Q: What does GGA-PBEsol give for the (100) tetragonal Ca-In-Ga compound CaIn2Ga2 surface [I4/mmm, No. 139] (9.1 Å film)?
A: The electronic DOS in a window of about ±0.2 eV centered on the Fermi energy is 0.460 states/eV per atom.